DFT results

Crystal	Space group	System	Method	Calculated energy gap Eg of the hydrogen-filled host [eV]
Sr2Pt4As2P	I-4m2	element: H	r²SCAN	0.00